Calculated properties

At the r²SCAN on HSE06 geometries level, a Ni_Sn center in cassiterite (SnO2) (charge -1, spin 3/2, about D2h symmetry, nucleus: Sn with 6 O at 2.04 to 2.09 Å, 3.15 Å from the atom with the most spin, mean of 2 alike) (remark: the ground state is unsure; the isotropic part lacks core polarization) shows an a_iso(¹¹⁹Sn) of 65.9 MHz and an anisotropic part (A∥ − a)/2 of the ¹¹⁹Sn hyperfine interaction of -1.06 MHz.